1. Sn3Ge3Se2STe3 (space group Cm): GGA-PBEsol ρ$_{calc}$ 6.107 g cm⁻³, average nearest-neighbor distance 2.805 angstrom, a-axis lattice constant 7.199 angstrom, lattice parameter b 12.47 angstrom, c-axis lattice parameter 7.351 angstrom, lattice angle β of the conventional cell 109.1 degrees
2. Bi2O2Te (space group I4/mmm), (101) surface, 11.4 Å film: GGA-PBEsol γ$_{surf}$ 0.50 J/m2
3. Ga$_{2}$AsBi (space group R3m, rhombohedral), (11$\bar{2}$0) face, 10.5 Å film: DFT-LDA average nearest-neighbor distance 2.494 angstrom, slab thickness between the outermost nuclei 9.330 angstrom, min. internuclear distance 2.409 angstrom
4. CdBrCl (space group Cm): PBE+D3(BJ) maximum zone-centre phonon frequency ω$_{max}$ of the modelled cell 206.7 cm^-1, enthalpy of mixing ΔH$_{mix}$ from the R$\bar{3}$m end members CdCl$_{2}$ and CdBr$_{2}$ 2.284 meV atom⁻¹
5. Cu3In2GaSe6 (space group P-4m2), neutral In vacancy, 24-atom cell, from the pure elements: DFT-LDA (remark: doubtful: it includes the strain energy of another functional's geometry) formation enthalpy 3.00 eV
6. CoCu intermetallic (space group P$\bar{3}$m1, trigonal): MEAM (force field) (remark: without LO-TO splitting) ω$_{max}$(Γ) 260 cm^-1
7. 2H-tin(IV) sulfide (space group P$\bar{3}$m1, trigonal), 2D sheet, 4 layers: HSE06@PBE ionization potential (IP) 7.30 eV [measured: SnS2 (P-3m1): ionisation energy 6.54 eV]
8. MnCoBi$_{4}$ intermetallic (space group P2/m, monoclinic): GGA-PBEsol magnetic moment per atom 0.45 μB per atom
9. PtCu$_{5}$ intermetallic (space group P$\bar{3}$m1, trigonal), (10$\bar{1}$0) face, 9.1 Å film: r2SCAN meta-GGA (remark: doubtful: it includes the strain energy of another functional's geometry) γ$_{surf}$ 1.72 J/m2
10. half-Heusler MnNiSb (space group F$\bar{4}$3m, cubic), (110) face, 8.2 Å film: DFT-LDA E$_{vac}$ − E$_{F}$ 4.37 eV
11. karrooite (magnesium dititanate), (001) face, 15.2 Å film: GGA-PBE computed bandgap energy 2.20 eV [measured: bulk MgTi2O5 (pseudobrookite, Cmcm): band gap 3.4 eV]
12. Ti7CN6 (space group R-3m): GGA-PBE (remark: doubtful: it includes the strain energy of another functional's geometry) E$_{form}$ -1.61 eV/atom